Calculated properties

Ni4ZrTi3 in I4/mmm
functional: EAM (force field)
remark: doubtful
elastic Debye temperature: 360.4 K

UNI in P4/nmm
functional: LDA+U
largest spin moment on one atom: 1.776 μB